{"compound": "Ba2Sb (100) surface", "space_group": "I4/mmm, tetragonal", "system": "5.3 Å film", "method": "DFT (PBE)", "E_vac − EF [eV]": 2.01}
{"compound": "PdSeS (001) surface", "space_group": "P2_1/c, monoclinic", "system": "8.7 Å film", "method": "DFT (PBEsol)", "E_vac − EF [eV]": 4.82}
{"compound": "ZrGa3 (100) surface", "space_group": "I4/mmm, tetragonal", "system": "3.9 Å film", "method": "DFT (PBEsol)", "E_vac − EF [eV]": 3.97}
{"compound": "AuCuSn2 (001) surface", "space_group": "Pnnm, orthorhombic", "system": "6.5 Å film", "method": "DFT (PBE)", "E_vac − EF [eV]": 4.44}
{"compound": "ZrP2 (010) surface", "space_group": "Pnma, orthorhombic", "system": "3.5 Å film", "method": "BLYP", "E_vac − EF [eV]": 3.85}
{"compound": "body-centered tetragonal In (100) surface", "system": "6.7 Å film", "expt.": "In (tetragonal, I4/mmm): work function = 4.12 eV", "method": "WC", "E_vac − EF [eV]": 4.09}
{"compound": "PtNiSi2 (100) surface", "space_group": "Pmn2_1, orthorhombic", "system": "3.5 Å film", "method": "DFT (PBEsol)", "E_vac − EF [eV]": 4.97}
{"compound": "Ag", "system": "thin (001)-oriented layer, about 10 Å thick, with Ir for the outermost Ag", "method": "RPBE", "E_vac − EF [eV]": 5.44}
{"compound": "MoSi2-type Au2Al", "space_group": "I4/mmm", "system": "(110) surface, 11.7 Å film", "method": "DFT (PBE)", "E_vac − EF [eV]": 4.64}
{"compound": "VSi2", "system": "thin (0001)-oriented layer, about 10 Å thick, with Ta for the outermost V", "method": "r2SCAN meta-GGA", "remark": "doubtful", "E_vac − EF [eV]": 3.86}
{"compound": "NiSi", "system": "thin (001)-oriented layer, about 8 Å thick, with Pt for the outermost Ni", "method": "r2SCAN+SOC", "E_vac − EF [eV]": 4.76}
{"compound": "ε-HfH2 (100) surface", "system": "8.7 Å film", "method": "PBE+SOC", "E_vac − EF [eV]": 3.13}